Computed values

amorphous HfO2 with 6.7 OH per nm², reaction O-H* + Ru(tmm)(CO)3 → O-Ru(CO)3(tmm·H)* (Ru(tmm)(CO)3 = tricarbonyl(trimethylenemethane)ruthenium) at a full inhibitor layer of ethanol (bound by EtOH + OH* → C2H5O* + H2O; 5.9 per nm²), less one molecule per cell,, 1.19 nm² cell | ωB97M-V//r²SCAN+rVV10 (remark: not checked against measurements; one patch of a glass that a learned potential made) | reaction energy from the separated reactants to the adsorbed products: 1.16 eV
bare r-SnO2(110) (r = rutile), ligand transfer O* + SF4 → O-SF3* + F*, which hands F to a top Sn atom (originally bonded to 5 O), 1.29 nm² cell | ωB97M-V//r²SCAN+rVV10 (remark: not checked against measurements; sensitive to the slab's thickness) | energy change from the separated reactants to the product: -2.11 eV
amorphous SiO2 with 4.1 OH per nm², reaction Mo(CO)6 → Mo(CO)5* + CO at a full inhibitor layer of HCOOH (bound by HCOOH + OH* → CHO2* + H2O; 4.1 per nm²), 1.45 nm² cell | optB88-vdW//r²SCAN+rVV10 (remark: not checked against measurements; one patch of a glass that a learned potential made; the slab has a lower form) | reaction energy from the separated reactants to the adsorbed products: 0.38 eV
TiN(100) (clean surface), reaction SiH2I2 → SiH2I* + I* at a full inhibitor layer of butanethiol (bound by BuSH → C4H9S* + ½ H2; 5.6 per nm²), less one molecule per cell,, 1.78 nm² cell | rev-vdW-DF2//r²SCAN+rVV10 (remark: not checked against measurements; the reference layer relaxed to a lower form) | reaction energy from the separated reactants to the adsorbed products: -0.39 eV
H/Si(001)-(2×1), reaction H* + H* → H2(g) (recombinative desorption) at the two atoms of one dimer (Ge-H and Ge-H), 2.36 nm² cell | rev-vdW-DF2//r²SCAN+rVV10 (remark: not checked against measurements) | overall reaction energy, products separated: 1.17 eV | pre-desorption reaction energy (to adsorbed products): 1.10 eV | desorption energy of the gaseous product: 0.07 eV
a-Al2O3 (7.2 OH/nm²), reaction [C2H5O]* + Hf(NMe2)4 → NMe2* + [C2H5O]Hf(NMe2)3 (Hf(NMe2)4 = tetrakis(dimethylamido)hafnium) at a full inhibitor layer of ethanol (bound by EtOH + OH* → C2H5O* + H2O; 5.4 per nm²), less one molecule per cell,, 1.11 nm² cell | r²SCAN+rVV10 (remark: not checked against measurements; one patch of a glass that a learned potential made; the separated products may be too high; the slab has a lower form) | net reaction energy with reactants and products at infinite separation: -0.03 eV
reaction Cu(CF3C(O)CC(CF3)O)(hfac)* → Cu(hfac)* + CF3C(O)CC(CF3)O* on Al-terminated θ-CuAl2(001), hfac: hexafluoroacetylacetonate | rev-vdW-DF2 (remark: this method puts whole depositions too far uphill) | surface reaction energy ΔE, each adsorbate in its own cell: -0.98 eV
surface reaction CH3CH2CH2_ads → CH3CH2CH_ads + H_ads on single-crystal Mo(110) | rev-vdW-DF2 (remark: not checked against measurements) | surface reaction energy ΔE, each adsorbate in its own cell: -0.33 eV
the reaction CH3CO* + O* → CH2CO* + OH* on Ru(10-15) | rev-vdW-DF2 (remark: not checked against measurements) | surface reaction energy ΔE, each adsorbate in its own cell: 0.12 eV
the reaction SiCl3OCH(CH3)2* → SiCl2OCH(CH3)2* + Cl* on Si-terminated C54-TiSi2(111) | r²SCAN+rVV10//rev-vdW-DF2 (remark: not checked against measurements) | surface reaction energy ΔE, each adsorbate in its own cell: -0.66 eV
dissociation of Al(CH3CH(CH3)O)Cl2* into Al(CH3CH(CH3)O)Cl* and Cl* on Al-terminated Al3Ti(110) | RPBE//rev-vdW-DF2 (remark: this method puts whole depositions too far uphill) | surface reaction energy ΔE, each adsorbate in its own cell: 0.16 eV
surface reaction HN(CH3)2_ads → CH3NHCH2_ads + H_ads on single-crystal Ni(111) | r²SCAN+rVV10//rev-vdW-DF2 (remark: not checked against measurements) | surface reaction energy ΔE, each adsorbate in its own cell: 0.01 eV